DFT results

loss of one H atom from adsorbed CH<sub>2</sub> to the surface, forming CH* and H*, on Al-terminated Al<sub>3</sub>Ta(110) by r2SCAN+rVV10//rev-vdW-DF2 (remark: not checked against measurements) -> reaction energy with each species adsorbed separately 0.69 eV
amorphous Al2O3 with 7.2 OH per nm², reaction O-H* + SiMe2(NMe2)2 → O-SiMe2(NMe2)* + HNMe2 (SiMe2(NMe2)2 = bis(dimethylamino)dimethylsilane), 1.11 nm² cell by r2SCAN+rVV10 (remark: not checked against measurements; one patch of a glass that a learned potential made; the gaseous product is hardly bound there; the slab has a lower form) -> reaction energy from the separated reactants to the adsorbed products -0.81 eV
a-SiN:H with 20 at.% H (Si<sub>44</sub>N<sub>62</sub>H<sub>26</sub> model), reaction Si-H + H2O → Si-OH + H2 of one molecule with one Si-H bond, at one typical bond of length 1.48 Å, where the Si under attack is bound to H at 1.48 Å and three N at 1.74, 1.75 and 1.78 Å, and the departing H to 1 Si by rev-vdW-DF2 on r2SCAN+rVV10 geometries (remark: the same calculation in r2SCAN+rVV10 missed its lab check on reaction energies; the glass is a bond-switching model) -> reaction energy ΔE (from the isolated molecule and bare glass, byproduct released as gas, negative if favorable) -1.06 eV
reaction NbCl<sub>2</sub>* + H* → NbCl* + HCl* on Si-terminated NbSi<sub>2</sub>(10-12) by r2SCAN+rVV10//rev-vdW-DF2 (remark: this method puts whole depositions too far uphill; the surface itself rearranges) -> reaction energy with each species adsorbed separately 1.59 eV
otherwise bare Si(001)-(2×1) with one Sb atom immediately beneath the site, reaction H* + H* → H2(g) (recombinative desorption) at the two atoms of one dimer (Si-H and Si-H), 2.36 nm² simulation cell by RPBE//r2SCAN+rVV10 (remark: not checked against measurements) -> ΔE<sub>rxn</sub> (separated products) 1.72 eV, E<sub>rxn</sub>, adsorbed final state, no desorption 1.76 eV, E<sub>des</sub> of the gaseous product -0.04 eV
CH<sub>3</sub>CH<sub>2</sub>CO* + O* -> CH<sub>3</sub>CHCO* + OH* on Co (0001) by optB88-vdW//rev-vdW-DF2 (remark: not checked against measurements) -> reaction energy with each species adsorbed separately 0.43 eV
CH<sub>2</sub>C(CH<sub>2</sub>)N* dissociation to CH<sub>2</sub>CN* + CH<sub>2</sub>* on NiSi<sub>2</sub>(111)-Si by r2SCAN+rVV10//rev-vdW-DF2 (remark: not checked against measurements) -> reaction energy with each species adsorbed separately 1.29 eV
dissociation of adsorbed (CH<sub>3</sub>)<sub>3</sub>CN to adsorbed CH<sub>3</sub>C(CH<sub>3</sub>)N and CH<sub>3</sub> on N-terminated ε-TaN(10-11) by RPBE//rev-vdW-DF2 (remark: not checked against measurements) -> reaction energy with each species adsorbed separately -0.31 eV